Simulation summary

Compound  Space group  Method  Remark  Result
MnFeCo2Pd6  P21/m  HSE06  -  mean density of states in a window of roughly ±0.4 eV centred on EF 0.358 states/eV per atom; DOS spin polarization near EF -36.97 %; maximum site-projected spin moment 4.347 Bohr magnetons
IrAu3  Pm-3m  LDA  -  mean density of states in a window of roughly ±0.2 eV centred on EF 0.718 states/eV per atom; mean Fermi velocity ⟨vF⟩ 3.888 10⁵ m/s; Voigt–Reuss–Hill shear modulus 41.34 GPa; polycrystalline Young's modulus (Hill) 117.4 GPa; elastic stiffness constant C11 264.5 GPa; elastic stiffness constant C12 233.4 GPa
C14H18Ag2Cl4N2  C2/m  SCAN+rVV10  doubtful: it includes the strain energy of another functional's geometry  formation enthalpy -0.19 eV atom⁻¹
CuMnSc2Sn4  Amm2  PBEsol+DMFT  -  maximum PM-phase persistent d-shell moment 2.206 Bohr magnetons; instantaneous d-shell moment (maximum over sites) 2.743 Bohr magnetons